monoclinic La2NiZnO6 (C2/m), neutral lanthanum vacancy, 40-atom cell, chemical potentials of the pure elements | LDA (remark: doubtful: it includes the strain energy of another functional's geometry) | E_f 12.97 eV